DFT results

wurtzite GaN (P6<sub>3</sub>mc), vacancy-indium pair (V<sub>N</sub>–In<sub>Ga</sub>), charge +1, atom: In with 3 N at 2.15 to 2.16 Å, part of the defect by r2SCAN (remark: the vacancy's electrons may be shared out unevenly) → ground-state Bader charge of In 1.00 e